## α-Al2O3(1-102) covered by 4.1 terminal OH and 4.1 bridging OH groups per nm², etch step *Al + *OH + HF(g) → *Al-F + H2O(g) (HF turning OH into H2O), 1.22 nm² surface cell
HSE06-D3(BJ)//r²SCAN+rVV10 results
remark: not checked against measurements; a better way to the gas may need less
desorption energy of the gas-phase product: 1.73 eV

## amorphous In-Ga-Zn oxide (In:Ga:Zn = 1:1:4), Zn atom (bonded to 4 O; 3.23 Å from the defect) at an O vacancy holding one H (charge -1; as H on metal; the missing O was bonded to 1 In and 2 Zn; nearest metals Zn at 1.6 Å, Zn at 1.8 Å, In at 1.8 Å, In at 2.8 Å and Zn at 2.8 Å)
DFT-r2SCAN results
remark: not checked against measurements; a learned potential made the glass; metals trap two of the electrons, and in HSE06 such forms are almost never as stable as charge +1; without the cell's charged background, about 0.2 eV higher per unit of positive charge; with the core hole its sign may differ
initial-state Zn 1s core-level shift (CLS) from the mean Zn binding energy in the defect-free film: 0.03 eV
initial-state zinc 1s core-electron binding energy minus that of the same atom without the defect: -0.10 eV